Computed values

Crystal	Symmetry	Case	Theory	Resistivity at 300 K of a square wire 8 nm wide in r2SCAN, with any correction for spin-orbit coupling [μΩ cm]
tetragonal Sc2GaGeO2	P-4m2	spin-orbit: if heavy	DFT (r2SCAN)	24.3